[r2SCAN] fcc Ir(110) under a thin melt-quenched Al2O3 layer, layer of 52 atoms per nm², mean of 2 samples, 125 Å² surface cell (remark: a learned potential made the layer): average Ir-Al bonding distance, added atoms to substrate atoms = 2.88 Å, average Ir-O bonding distance, added atoms to substrate atoms = 2.14 Å